Formula	Space group	Case	Functional	Remark	Result	experiment
InSnTaS6	P312	(11-23) slab	r2SCAN	perhaps lowered by a distortion	specific surface energy 0.14 J/m²	-
ilmenite-type LiAsO3	R-3	(0001) slab, atoms: as cut, against: InP	r2SCAN+rVV10	-	semilocal ionisation potential IP = E_vac − EV 5.40 eV; semi-local DFT electron affinity (EA) 0.80 eV	-
WB2	P-6m2	-	r2SCAN	-	ρ 12.26 g/cm^3; E_hull (compound itself excluded from the hull) 22 meV atom⁻¹; E_coh 7.12 eV/atom; density of states at the Fermi energy 0.21 per eV per atom	WB2 (phase not stated): density = 13 g/cm³
Ra2Ba2O(O2)3	P4/nmm	-	HSE06	-	calculated minimum direct energy gap 3.11 eV; calculated band-gap energy (incl. SOC) 3.04 eV; ρ 6.85 g/cm^3; E_hull (compound itself excluded from the hull) 20 meV atom⁻¹	-
TiNbO4	P21/c	-	r2SCAN	-	ΔHf -3.05 eV/atom	-
Ti9Nb9Zn17Ga37	Immm	-	r2SCAN	-	calculated band gap Eg 0.00 eV	-
NiIr11PtCdSn12Bi2	P3m1	-	r2SCAN	-	ρ 12.63 g/cm^3; E_hull (compound itself excluded from the hull) 40 meV atom⁻¹; E_coh 4.98 eV/atom; density of states at the Fermi energy 0.42 per eV per atom	-
Na7Be8GaCmO4(AsO4)7	C2	-	PBE0	-	ρ 3.80 g/cm^3; E_hull (compound itself excluded from the hull) 42 meV atom⁻¹	-
FeCo2Si3	Cmmm	(0 1 0) slab	r2SCAN	-	H adsorption energy (r2SCAN) -0.02 eV	-
Ni3CuAl6	P3m1	-	r2SCAN	-	ρ 4.86 g/cm^3; E_hull (compound itself excluded from the hull) -7 meV atom⁻¹; E_coh 4.50 eV/atom; density of states at the Fermi energy 0.21 per eV per atom	-
Ni21Pd7B	R-3	-	r2SCAN	-	ρ 9.84 g/cm^3; E_hull (compound itself excluded from the hull) 74 meV atom⁻¹; E_coh 4.55 eV/atom; density of states at the Fermi energy 1.18 per eV per atom	-
GdH9C6O9	P2_1	-	r2SCAN	the magnetic order is undecided	total magnetic moment per atom 0.28 μB per atom	-
GdAgHg2Cd12S16	I-42m	-	r2SCAN+rVV10	the magnetic order is undecided	maximum atomic magnetic moment μ_max 6.97 Bohr magnetons; saturation magnetisation μ_0M_s 0.10 T; FM stabilisation energy against the most favourable competing order -2 meV per magnetic atom	-
Ir3Pt19Cu2Si12	P-42m	-	r2SCAN	-	cell volume per atom 15.2 Å³/atom	-
CaIr2Be2	I4/mmm	(1 0 3) slab	r2SCAN	-	specific surface energy 1.37 J/m²	-
Pd4Pt4Bi	I4/mmm	-	r2SCAN+rVV10	-	G 49 GPa; Young's modulus 138 GPa	-
K6Bi2O	C2/c	(1 1 2) slab	r2SCAN+rVV10	-	specific surface energy 0.35 J/m²	-
Ti2AlSi3	Amm2	(0 0 1) slab, slab: large	RPBE	-	E_ads(H) from RPBE 0.35 eV	-
NdB3C3	Pm-3n	-	r2SCAN	-	G 209 GPa; Young's modulus 494 GPa	-
SrSO4	Cmcm	-	r2SCAN	-	bulk modulus B0 58 GPa	SrSO4 (celestite, Pnma): bulk modulus = 82.5 GPa
Y2Ni3Si6	P-3m1	-	r2SCAN	-	G 74 GPa; Young's modulus 187 GPa	-
Ba10CoMo9O40	I-4	-	r2SCAN+U	-	G 25 GPa; Young's modulus 66 GPa	-
Sc15Co16Ni17	F-43m	-	r2SCAN	-	total magnetic moment per atom 0.45 μB per atom	-
In3TaO7	P-1	-	r2SCAN	-	G 62 GPa; Young's modulus 165 GPa	-
Co3Si7	Im-3m	-	r2SCAN	-	ΔHf -0.24 eV/atom	-
CsH	Pm-3m	(110) surface, atoms: as cut	r2SCAN+rVV10	-	semilocal ionisation potential IP = E_vac − EV 3.45 eV; semi-local DFT electron affinity (EA) 0.33 eV	-
AgCu3O4	Pmmm	-	r2SCAN	-	G 19 GPa; Young's modulus 54 GPa	-
β-Ba2TiO4	-	-	HSE06	-	calculated band gap Eg 5.73 eV	-
Bi3O2S2I	P4mm	-	r2SCAN+D4	-	ΔHf -0.87 eV/atom	-
Rb2Na	P6_3/mmc	(20-21) slab	r2SCAN+rVV10	-	specific surface energy 0.08 J/m²	-
Ni8O7	R-3m	-	r2SCAN	-	cell volume per atom 9.3 Å³/atom	-
CuHgTeI	Pna2_1	-	r2SCAN+rVV10	-	cell volume per atom 30.6 Å³/atom	-